First-principles data

amorphous HfO2 with 6.7 OH/nm², reaction C3H9OSi* + H* → C3H10OSi at a full inhibitor layer of hexamethyldisilazane (bound by SiMe3(NHSiMe3) + H* → SiC3H9* + SiC3H11N; 2.5 per nm²), A = 1.19 nm² per cell by r2SCAN+rVV10 (remark: one patch of a glass that a learned potential made) => Bader net atomic charge of the reacting Hf at the saddle point 2.73 e, Bader net atomic charge of the reacting H at the saddle point 0.64 e
alpha-cristobalite SiO2 (101) surface, single silanol coverage 4.9 /nm², reaction O-Hf(MeCp)2(OMe)* → O-HfH(MeCp)2* + H2C=O (β-hydride elimination; following O-H* + Hf(MeCp)2Me(OMe) → O-Hf(MeCp)2(OMe)* + CH4; the grafted Hf is bonded to one O of the surface), A = 1.63 nm² per surface cell by r2SCAN+rVV10 => Bader net atomic charge on the reacting Hf atom, transition state 2.28 e, Bader net atomic charge on the reacting C atom, transition state 0.99 e, Bader net atomic charge on the reacting O atom, transition state -1.23 e, Bader net atomic charge on the reacting H atom, transition state -0.49 e